Calculated properties

amorphous InGaZnO4 with 6.9 OH per nm², surface O atom (bonded to Zn and Ga, and to C of the adsorbate; 0.4 Å below the adsorbate-free surface's top heavy atom) beside intact adsorbed hexafluoroacetylacetone (enol), coverage 0.86 per nm²
functional: r2SCAN on r2SCAN+rVV10 geometries
remark: one small patch, and a learned potential made the glass; the surface is metastable, as it has a lower form; at best metastable, as a reacted form is lower; a bond of the surface opens
Bader charge on O in the ground state: -1.21 e
net Bader charge of the core-ionized oxygen atom, core-hole charge included: -0.73 e

(111) surface of iridium with 25% of its fcc hollows occupied by oxygen in a 2×2 superstructure, surface O atom (bonded to 3 Ir; level with the surface's top heavy atom; one of 4 alike)
functional: r2SCAN on r2SCAN+rVV10 geometries
Bader charge on O in the ground state: -0.79 e
net Bader charge of the core-ionized oxygen atom, core-hole charge included: -0.62 e

rutile tin(IV) oxide [P4$_2$/mnm], complex of N at the O position and a H interstitial defect, charge 0, atom: O with 3 Sn at 2.04 to 2.08 Å, 2.7 Å from the defect
functional: DFT (r2SCAN)
ground-state Bader charge of O: -1.29 e
change in O Bader charge relative to the perfect crystal: 0.00 e

corundum (aluminum(III) oxide), complex of C at the O position and a vacancy on the O sublattice, charge +2
functional: DFT (r2SCAN)
Bader partial charge q on one oxygen atom lying 2.6 Å from the defect center: -1.68 e
Bader partial charge q on one aluminum atom lying 2.9 Å from the defect center: 2.49 e
Bader partial charge q on one oxygen atom lying 3.0 Å from the defect center: -1.68 e
Bader partial charge q on one oxygen atom lying 3.2 Å from the defect center: -1.67 e
avg. Bader charge (2 O sites, 3.5 Å from defect center): -1.68 e
Bader partial charge q on one aluminum atom lying 3.6 Å from the defect center: 2.49 e